{"formula": "reactant-side complex along the gas-phase abstraction path from RhCl(CO)2 + CH3 to Rh(CO)2 + CH3Cl", "case": "doublet", "xc": "PBE0-D3(BJ)//ωB97X-D3(BJ)", "remark": "not checked against measurements", "enthalpy at 298 K with respect to the infinitely separated reactants [kJ mol⁻¹]": -104.7}
{"formula": "the product complex of the gas-phase silylation Rh(cod)Cp + SiH4 → Rh(SiH3)(cod) + CpH", "case": "singlet; cod: 1,5-cyclooctadiene", "xc": "ωB97M-V//ωB97X-D3(BJ)", "remark": "not checked against measurements", "enthalpy at 298 K with respect to the infinitely separated reactants [kJ mol⁻¹]": 34.0}